* amorphous multicomponent oxide with In, Ga and Zn cations in a mole ratio of 3:1:1, Ga atom (neighbours O at 1.86, 1.88, 1.95, 1.97 and 2.12 Å; nearest metal In at 2.97 Å; 2.2 Å from the defect) at an O vacancy (charge +2; the missing O was bonded to 1 In and 2 Ga; nearest metals Ga at 2.1 Å, Ga at 2.2 Å, In at 2.8 Å, In at 3.4 Å and In at 3.5 Å): LAK ΔSCF on r2SCAN geometries (remark: not checked against measurements; a learned potential made the glass; without the cell's charged background, about 0.2 eV higher per unit of positive charge) Ga 2p core-level binding energy shift relative to the Ga average in the defect-free film 0.14 eV
* amorphous Ga-Zn oxide (Ga:Zn = 5:1), Ga atom (with a share of the trapped electrons; neighbours O at 1.90, 1.93 and 2.05 Å; nearest metal Ga at 2.49 Å; 1.74 Å from the defect) at an O vacancy (charge 0; the missing O was bonded to 3 Ga; nearest metals Ga at 1.5 Å, Ga at 1.7 Å, Ga at 2.4 Å, Ga at 3.1 Å and Ga at 3.4 Å): LAK ΔSCF on r2SCAN geometries (remark: not checked against measurements; a learned potential made the glass) Ga 2p core-level binding energy shift relative to the Ga average in the defect-free film -0.26 eV